First-principles data

| formula | symmetry | functional | result |
|---|---|---|---|
| orthorhombic ordered Ba0.5Ca0.5Cu2In | Pmm2, no. 25 | SevenNet-l3i5 (machine-learned potential) | atomic volume 22 A^3/atom |
| trigonal BaSrZn2SiAl | P3m1, no. 156 | GGA-PBEsol | electrical resistivity at 300 K 59 uOhm cm |